r2SCAN run on 3C-SiC(110) covered by Gd finished: interfacial energy σ = 0.44 J m⁻²